Computed values

At the r²SCAN level, a regular Si-O bond near the interface of SiO2 on Si(001) (0.7 Å into the amorphous SiO2 from interface 1, total charge 0, reaction: among the atoms of Si-O + H2, a step that breaks H-H and forms Si-H and O-H) (remark: one path at one site in one model; a more direct path may be much lower; not checked against measurements) shows a forward reaction barrier of 2.29 eV and an activation energy of the reverse reaction of 0.58 eV.